Simulation summary

Calculations on oxygen vacancy (V_O) close to the interface between amorphous HfO2 and amorphous Al2O3 (at a depth of 5.0 Å in amorphous Al2O3 from interface 1, 3-fold coordinated by Al) with DFT-HSE06 (remark: one site in one model; includes a wider rearrangement of the stack; a lower state of another sort isn't counted; not converged with the cell's size; an unsure charge correction; a lower structure may be missing; this method missed its lab check) yield a +2/0 CTL referenced to the VBM of amorphous HfO2 of 3.54 eV, an E_c − E(+2/0), amorphous HfO2 of 2.02 eV, a +2/0 CTL referenced to the VBM of amorphous Al2O3 of 3.50 eV and an E_c − E(+2/0), amorphous Al2O3 of 1.94 eV. With DFT-HSE06, we obtain for interstitial hydrogen near the interface between amorphous HfO2 and the underlying amorphous SiO2 (d = 1.8 Å from interface 1 into a-HfO2, bonding: 1 O (q = +1), 2 Hf (q = -1)) (remark: one site in one model; its depth differs with its charge; this method missed its lab check) a +1/-1 CTL referenced to the VBM of amorphous HfO2 of 3.91 eV, an E_c − E(+1/-1), amorphous HfO2 of 1.65 eV, a +1/-1 CTL referenced to the VBM of amorphous SiO2 of 4.71 eV and an E_c − E(+1/-1), amorphous SiO2 of 2.76 eV. With DFT-HSE06, we obtain for N substituting for O near the a-HfO2/a-InGa3Zn2O8 interface (at a depth of 5.5 Å in amorphous HfO2 from interface 1, 4-fold coordinated by Hf) (remark: one site in one model; includes a wider rearrangement of the stack; not converged with the cell's size; this method missed its lab check) a +4/+2 CTL referenced to the VBM of amorphous HfO2 of 1.88 eV and an E_c − E(+4/+2), amorphous HfO2 of 3.67 eV.